Simulation summary

* Al3Ga3N5As (P3m1, No. 156), Vac(Ga)⁰ (site 2 of 3), 48-atom cell, from the pure elements: HSE06 (remark: doubtful: it includes the strain energy of another functional's geometry) formation energy 2.1 eV
* Rh2Pt2Ca3Ge4 (Immm, No. 71), Pt(Rh)⁰, 33-atom cell: PBEsol electronic DOS in a window of about ±0.4 eV centered on the Fermi energy 0.414 states/eV per atom
* Os7Yb4Ge6 (Im-3m, No. 229), Vac(Ge)⁰, 34-atom cell: HISS electronic DOS in a window of about ±0.4 eV centered on the Fermi energy 0.551 states/eV per atom
* Nb3Ti3Zr, (001) slab, about 15 Å thick (on the ordered crystal's own axes), with Sc for the outermost Zr: HSE06 electronic DOS in a window of about ±0.2 eV centered on the Fermi energy 0.984 states/eV per atom
* Ti3HfMg2O10 (Cm, No. 8), Vac(O)⁰ (site 4 of 10), 48-atom cell, from the pure elements: HSE06 formation energy 6.0 eV
* HgAg2GeS3Te (010) surface (Cm, No. 8), 8.0 Å film: HSE06 valence band maximum below the vacuum level 6.4 eV
* NbTa7C4 (P3m1, No. 156), Nb(i)⁰, 48-atom cell, from the pure elements: PET-OMat-S (machine-learned potential) formation energy 8.1 eV
* Ni5Pt2Fe (Cmmm, No. 65), Pt(Ni)⁰ (site 1 of 3), 32-atom cell, from the pure elements: PBEsol formation energy 0.0 eV
* Cu3Ni4Co (11-20) surface (P3m1, No. 156), 3.7 Å film: PBEsol total magnetic moment per atom 0.6 μB per atom
* In2ZnY (P4/mmm, No. 123), Sc(Y), 1 in 8: HSE06 electronic DOS in a window of about ±0.4 eV centered on the Fermi energy 0.298 states/eV per atom
* BiGaZn (F-43m, No. 216), N(i)⁰, 24-atom cell: HSE06 theoretical E_LUMO − E_HOMO 0.000 eV
* Hf4SiP (P4/mcc), Ta substituting for Hf, 1 in 16: rev-vdW-DF2 (remark: doubtful: it includes the strain energy of another functional's geometry) energy of substitution 0.6 eV
* Al6Rh3W2Nb (Cmmm, No. 65): PBEsol mean atomic volume 14 Å³ per atom
* orthorhombic perovskite yttrium scandate: HSEsol theoretical largest energy gap near the Fermi level 6.364 eV, theoretical E_LUMO − E_HOMO 6.364 eV; vs expt.: YScO3 (amorphous): band gap 6.0 eV (film)
* BiCdRbBr5Cl (P1, No. 1): PET-OMAD-S (machine-learned potential) mean atomic volume 37 Å³ per atom
* Sn3SrCs4Se9 (R3, No. 146), Vac(Cs)⁰ (8-fold site), 34-atom cell: WC total magnetization of the cell 0.998 μB, highest spin moment of any atom 0.209 μB